{"compound": "La8In2Al", "space_group": "C2/m", "method": "DFT-r2SCAN", "net magnetic moment μ [μ_B/atom]": 0.04}
{"compound": "Li₂Sr₃In", "space_group": "No. 164", "method": "DFT-r2SCAN", "Sr 4d PDOS at EF (states/eV/Sr atom)": 0.78, "In 5s PDOS at EF (states/eV/In atom)": 0.022, "In 5p PDOS at EF (states/eV/In atom)": 0.95}
{"compound": "Y₃Ir₂Pd", "space_group": "No. 65", "method": "DFT-r2SCAN", "density of states at the Fermi level with spin-orbit coupling [per eV per atom]": 0.39}
{"compound": "Ba₂SrMg₉", "space_group": "No. 166", "method": "DFT-r2SCAN", "main component Vzz of the EFG tensor at Ba [×10²¹ V/m²]": -3.16, "EFG asymmetry parameter η at the Ba site": 0.00, "magnitude of the Ba quadrupole coupling constant [MHz]": 18.0, "highest ν_NQR(Ba) [MHz]": 9.01, "main component Vzz of the EFG tensor at Sr [×10²¹ V/m²]": 1.70, "EFG asymmetry parameter η at the Sr site": 0.00}
{"compound": "RaCa₂In₆O₁₂", "space_group": "No. 174", "method": "DFT-r2SCAN", "valence-band separation Ev1 − Ev2 [eV]": 0.01}
{"compound": "Ta2NbC3", "space_group": "Immm", "method": "DFT-r2SCAN", "optical dielectric constant (real part, 633 nm)": -6.9, "imaginary dielectric function ε2(633 nm)": 9.2}
{"compound": "C₅H₆FN₃O₃", "space_group": "No. 11", "method": "r2SCAN+rVV10 shifted to the HSE06 gap", "refractive index extrapolated to infinite wavelength": 1.69, "electronic part of the relative permittivity (εel)": 2.87, "n at 589 nm": 1.73, "long-wavelength birefringence": 0.469, "Δn(589 nm)": 0.525, "constringence": 25}
{"compound": "HfIrCuIn", "space_group": "No. 216", "method": "DFT-r2SCAN", "mean Bader atomic volume of hafnium [Å³]": 13.2, "mean Bader atomic volume of iridium [Å³]": 23.4, "mean Bader atomic volume of copper [Å³]": 14.1, "mean Bader atomic volume of indium [Å³]": 16.1}
{"compound": "C14H15NO6", "space_group": "P-1", "method": "r2SCAN+rVV10", "volume per atom [Å³/atom]": 9.3}
{"compound": "Ca₂Sn₃O₈", "space_group": "No. 186", "method": "r2SCAN shifted to the HSE06 gap", "direct-transition absorption onset at α = 1 × 10⁴ cm⁻¹ [eV]": 4.25, "theoretical onset–gap separation (E_onset − E_gap) [eV]": 0.33, "direct-transition absorption onset at α = 10 × 10⁴ cm⁻¹ [eV]": 5.41, "direct contribution to the absorption coefficient at 589 nm [per μm]": 0.00, "ideal solar conversion efficiency of a 0.5 micron thick PV cell without phonon-assisted absorption [%]": 0.0}
{"compound": "PrAu₂Al₂", "space_group": "No. 129", "method": "DFT-r2SCAN", "R(450 nm) [%]": 42, "R(550 nm) [%]": 46, "R(633 nm) [%]": 55, "R(650 nm) [%]": 57}
{"compound": "Fr2LiSmI6", "space_group": "Fm-3m", "method": "r2SCAN+rVV10", "volume per atom [Å³/atom]": 43.0}
{"compound": "CePtGa", "space_group": "No. 62", "method": "DFT-r2SCAN", "magnetisation μ0M [T]": 0.20, "spin polarisation at the Fermi level [%]": 50}
{"compound": "Ho4CoCd", "space_group": "F-43m", "method": "DFT-r2SCAN", "imaginary part of the interband dielectric function at 0.5 eV": 75, "imaginary part of the interband dielectric function at 0.75 eV": 46, "imaginary part of the interband dielectric function at 1 eV": 38, "imaginary part of the interband dielectric function at 1.25 eV": 33, "imaginary part of the interband dielectric function at 1.5 eV": 26, "imaginary part of the interband dielectric function at 2 eV": 18}
{"compound": "LiBa₂CuH₆", "space_group": "No. 225", "method": "DFT-r2SCAN", "minimum Cu–H interatomic distance [Å]": 1.87, "minimum Li–H interatomic distance [Å]": 2.09, "minimum Ba–H interatomic distance [Å]": 2.80}
{"compound": "YFeAl2", "space_group": "Cmcm", "method": "DFT-r2SCAN", "heat of formation [eV atom⁻¹]": -0.33}
{"compound": "Sc₄Ni₁₃C₄", "space_group": "No. 65", "method": "DFT-r2SCAN", "imaginary part of the interband dielectric function at 0.5 eV": 72, "imaginary part of the interband dielectric function at 0.75 eV": 49, "imaginary part of the interband dielectric function at 1 eV": 37, "imaginary part of the interband dielectric function at 1.25 eV": 30, "imaginary part of the interband dielectric function at 1.5 eV": 23, "imaginary part of the interband dielectric function at 2 eV": 19}
{"compound": "LaNb₇O₁₂", "space_group": "No. 14", "method": "DFT-r2SCAN", "conduction-band effective mass [mₑ]": 3.00}
{"compound": "Zr₄ZnAlC₂", "space_group": "No. 187", "method": "DFT-r2SCAN", "DOS at EF [per eV per atom]": 0.65}
{"compound": "Mn₄Ni₁₅Ge", "space_group": "No. 123", "method": "DFT-r2SCAN", "theoretical energy gap [eV]": 0.00}
{"compound": "NbZnGa", "space_group": "No. 129", "method": "DFT-r2SCAN", "heat of formation [eV atom⁻¹]": -0.26}
{"compound": "CuCmS₂", "space_group": "No. 14", "method": "DFT-r2SCAN", "minimum Cu–S interatomic distance [Å]": 2.31, "closest curium–sulfur separation [Å]": 2.80}
{"compound": "LaNi₅In", "space_group": "No. 194", "method": "DFT-r2SCAN", "heat of formation [eV atom⁻¹]": -0.26}
{"compound": "K₂BiPuSe₄", "space_group": "No. 10", "method": "r2SCAN+rVV10 shifted to the HSE06 gap", "theoretical onset–gap separation (E_onset − E_gap) [eV]": 0.39, "direct-transition absorption onset at α = 10 × 10⁴ cm⁻¹ [eV]": 3.74, "direct contribution to the absorption coefficient at 589 nm [per μm]": 0.23, "ideal solar conversion efficiency of a 0.5 micron thick PV cell without phonon-assisted absorption [%]": 13.4}
{"compound": "CaPd₃Rh₄O₁₂", "space_group": "No. 204", "method": "DFT-r2SCAN", "average Bader charge of Ca [e]": 1.63, "average Bader charge of Pd [e]": 1.11, "average Bader charge of Rh [e]": 1.58, "average Bader charge of O [e]": -0.94}
{"compound": "ScHfFe₂", "space_group": "No. 123", "method": "DFT-r2SCAN", "optical dielectric constant (real part, 633 nm)": -2.0, "imaginary dielectric function ε2(633 nm)": 23}
{"compound": "Rb2UPuO6", "space_group": "Fm-3m", "method": "r2SCAN+U", "mean Bader atomic volume of rubidium [Å³]": 22.3, "mean Bader atomic volume of uranium [Å³]": 14.1, "mean Bader atomic volume of plutonium [Å³]": 16.2, "mean Bader atomic volume of oxygen [Å³]": 14.7}
{"compound": "TaNb₂Se₄", "space_group": "No. 12", "method": "DFT-r2SCAN", "relative change in magnetic moment per unit volumetric strain, (dM/M)/(dV/V)": 4.32, "bulk modulus B [GPa]": 92.8}
{"compound": "Tl₅In₃Se₈", "space_group": "No. 111", "method": "r2SCAN+rVV10", "heat of formation [eV atom⁻¹]": -0.59}
{"compound": "C16H15FN2Pd", "space_group": "C2/c", "method": "r2SCAN+rVV10 shifted to the HSE06 gap", "direct-transition absorption onset at α = 1 × 10⁴ cm⁻¹ [eV]": 3.94, "theoretical onset–gap separation (E_onset − E_gap) [eV]": 0.13, "direct-transition absorption onset at α = 10 × 10⁴ cm⁻¹ [eV]": 4.69, "direct contribution to the absorption coefficient at 589 nm [per μm]": 0.00, "ideal solar conversion efficiency of a 0.5 micron thick PV cell without phonon-assisted absorption [%]": 0.1}
{"compound": "SrPbBi₂TiNb₂O₁₂", "space_group": "No. 107", "method": "r2SCAN + spin-orbit coupling", "hole-band spin splitting [meV]": 0.00, "SOC-induced conduction-band spin splitting [meV]": 0.00}
{"compound": "Sc₂SeS", "space_group": "No. 166", "method": "DFT-r2SCAN", "volume per atom [Å³/atom]": 19.0}